Task: estimate the hybrid DFT (HSE06) result for RbBaZrNbO6 (F-43m, #216).
Answer: calculated minimum direct band gap 3.69 eV